| formula | space group | case | theory | remark | result |
|---|---|---|---|---|---|
| vanadium titanium oxide (V2Ti2O7) | P-1 | (010) facet, 5.0 Å thin film | r2SCAN | - | electron affinity 4.17 eV |
| intermetallic IrIn (010) | C2/m | 4.4 Å thin film | PET-MAD-S 1.6 (machine-learned potential) | - | surface energy 1.24 J/m² |
| potassium scandium sulfide (KScS2) | R-3m | (11-20) facet, 7.6 Å thin film | r2SCAN | - | surface energy 0.60 J/m² |
| hafnium zirconium nitride (Hf3Zr6N) | Cmc2_1 | (010) facet, 8.4 Å thin film | optB88-vdW | - | density of states within about 0.2 eV of the Fermi level 1.163 states/eV per atom |
| Co1 O4 P1 | Pnma | arsenic substituting for phosphorus (As_{P}), 25% As doping | r²SCANh | not the ground state; doubtful | theoretical widest gap near the Fermi level 0.438 eV |
| intermetallic HfRuCoAl (110) | F-43m | 6.5 Å thin film | r2SCAN | - | mean distance to the nearest neighbour 2.568 Å; distance between the film's outermost nuclei 4.363 Å; shortest distance between two atoms 2.480 Å |
| intermetallic Ru2Al3 | I4/mmm | gold substituting for ruthenium (Au_{Ru}), substitution level 1/18 | GAM | doubtful: it includes the strain energy of another functional's geometry | substitution energy 1.15 eV |
| Sc2V2AsP3O16 | Cm | - | r2SCAN | doubtful | hole mass (harmonic mean over directions) 5.692 m_e |
| intermetallic Ta4Ir4Al7Pb | C2/m | far configuration | HSE06 | - | density of states within about 0.4 eV of the Fermi level 0.258 states/eV per atom |
| C14 Be2W | P63/mmc | Ta substituting for W, 1 in 12 | LDA | - | density of states within about 0.4 eV of the Fermi level 0.269 states/eV per atom |
| yttrium indium gallium nitride (Y3In3Ga2N8) | Pm | neutral indium vacancy (V_{In}) (site 3 of 3), 32 atoms/cell | OFR2 | - | net spin moment of the cell 3 μB; largest spin moment on one atom 0.589 μB |
| As1 In4 N2 P1 | P3m1 | neutral nitrogen antisite on the phosphorus site (N_{P}), 32 atoms per supercell, pure elements as reference | rSCAN | doubtful: it includes the strain energy of another functional's geometry | formation energy 0.42 eV |
| intermetallic SrCa5Pt3Li3 | Cm | - | PET-OMat-S (machine-learned potential) | - | transverse speed of sound in a polycrystal 1.759 km/s; elastic Debye temperature 190.6 K |
| zirconium titanium telluride (ZrTiTe4) | P2/m | neutral titanium vacancy (V_{Ti}), 48 atoms/cell | r²SCAN+D3(BJ) | - | density of states within about 0.4 eV of the Fermi level 0.367 states/eV per atom |
| intermetallic Fe5Co7 | P3m1 | manganese substituting for cobalt (Mn_{Co}) (site 7 of 7), 4.76% Mn doping | PBEsol | doubtful | density of states within about 0.4 eV of the Fermi level 1.409 states/eV per atom; spin polarisation near the Fermi level -5.25 %; net spin moment of the cell 24.1 μB; largest spin moment on one atom 2.067 μB |
| IrRh | R-3m | Co substituting for Ir, 1 in 16 | r2SCAN | - | density of states within about 0.4 eV of the Fermi level 1.095 states/eV per atom; spin polarisation near the Fermi level -1.94 %; largest spin moment on one atom 2.049 μB |
| cadmium mercury selenide (CdHgSe2) | I-42d | bismuth substituting for selenium (Bi_{Se}), substitution level 1/16 | r2SCAN | - | substitution energy 2.03 eV |
| intermetallic WFeCo2 | P4/mmm | gold substituting for iron (Au_{Fe}), substitution level 1/8 | r2SCAN | - | lattice constant a 3.571 Å; lattice constant c 3.614 Å; mean distance from the doped site to its 12 nearest neighbours 2.605 Å; change in volume per atom 2.082 % |
| barium rhodium silver nitride (Ba2RhAgN) | P4/mmm | - | LDA | - | density of states within about 0.4 eV of the Fermi level 0.380 states/eV per atom |
| Be1 H1 Sb1 Sr1 | P3m1 | - | r2SCAN | - | mean electron effective mass 0.48 electron masses |
| Co1 Ge1 Sc2 Si1 (001) | C2/m | 8.3 Å thin film | r²SCAN+rVV10 | - | work function 3.53 eV |
| intermetallic Ag6Cu | I4/mmm | gold substituting for silver (Au_{Ag}) (site 1 of 3), substitution level 1/30 | r2SCAN | - | density of states within about 0.4 eV of the Fermi level 0.262 states/eV per atom |
| intermetallic LaScNi4 | P6/mmm | - | r2SCAN | - | density of states within about 0.4 eV of the Fermi level 0.734 states/eV per atom; spin polarisation near the Fermi level -14.46 %; largest spin moment on one atom 0.326 μB |
| ecandrewsite (ZnTiO3) | - | cobalt substituting for zinc (Co_{Zn}), substitution level 1/8 | r2SCAN | - | net spin moment of the cell 2.998 μB; largest spin moment on one atom 2.661 μB |
| As5 Ga2 In4 P1 | Pmm2 | antimony substituting for arsenic (Sb_{As}) (site 3 of 5), substitution level 1/10 | LDA | doubtful: it includes the strain energy of another functional's geometry | substitution energy 0.50 eV |
| strontium gallium silicide (SrGaSi) | I4_1md | barium substituting for strontium (Ba_{Sr}), substitution level 1/10 | OFR2 | doubtful: it includes the strain energy of another functional's geometry | substitution energy 0.23 eV |
| intermetallic Pt6AlIn | Fm-3m | - | HSE06 | - | theoretical band gap 0.00 eV |
| magnesium copper selenide (Mg4CuSe5) | Immm | - | revTPSS | - | density of states within about 0.4 eV of the Fermi level 0.334 states/eV per atom |
| Ca3In4O9 | R32 | - | N12 | - | volume 13.6 Å³ per atom |
| intermetallic HfGaAl | P4/nmm | - | PET-MAD-S 1.6 (machine-learned potential) | - | elastic constant C44 37.15 GPa; Poisson's ratio (Hill average) 0.281; longitudinal speed of sound in a polycrystal 4.702 km/s; transverse speed of sound in a polycrystal 2.593 km/s; elastic Debye temperature 332.1 K |
| PtCu2 | P-3m1 | (10-10) surface, 11.6 Å film | HSE06 | doubtful: it includes the strain energy of another functional's geometry | surface energy 1.80 J/m² |
| Cs2MgZnAg2S4 | C222 | - | r²SCAN-L | - | formation energy -1.04 eV per atom |